We ran HSE06 on r²SCAN geometries on a Zn atom (neighbours O at 1.93, 1.93, 2.15 and 2.27 Å; H at 1.80 Å; nearest metal Zn at 2.96 Å; 1.8 Å from the defect) at interstitial H (charge 0; as H on metal; nearest metals Zn at 1.8 Å, Zn at 1.8 Å, Zn at 2.5 Å, Zn at 2.6 Å and Ga at 2.8 Å) in underdense amorphous InGaZnO₄ of density 5.53 g/cm³ (remark: a learned potential made the glass; the structure isn't a minimum in HSE06; the isotropic part lacks core polarization; this form is never the stable one in HSE06) and found that its contact hyperfine coupling to the Zn-67 nucleus is -23.4 MHz, its principal value of A(⁶⁷Zn) with the smallest magnitude is -5.6 MHz, its ⁶⁷Zn hyperfine tensor eigenvalue of second-largest magnitude is -31.6 MHz and its largest-magnitude ⁶⁷Zn A-tensor principal component is -33.0 MHz.